Calculated properties

TaTiGe$_{2}$Si$_{2}$ in C2/m | r²SCAN+SOC | density of electronic states g(E) within roughly 0.2 eV on either side of the Fermi level 0.451 states/eV per atom
In$_{2}$Se in Cmcm, on the lattice of In2Te | r²SCAN+SOC | density of electronic states g(E) within roughly 0.2 eV on either side of the Fermi level 0.284 states/eV per atom